{"compound": "cubic perovskite SrPdH3", "method": "DFT-r2SCAN", "calculated band gap [eV]": 0.00}
{"compound": "terbium silver telluride (TbAgTe2)", "space_group": "P212121, orthorhombic", "system": "temperature: 300", "method": "DFT-r2SCAN", "LTC in the direction of easiest heat flow at 300 K from the phonon Boltzmann equation at the r2SCAN level [W/(m K)]": 0.77, "Tr(κL)/3 of the isotopically pure material at 300 K (BTE, r2SCAN functional) [W/(m K)]": 0.75, "r2SCAN BTE 4ph share of heat-carrying phonon scattering at T = 300 K [%]": 12, "r2SCAN BTE mean free path Λ50 at 50% thermal conductivity accumulation at 300 K [nm]": 32.9}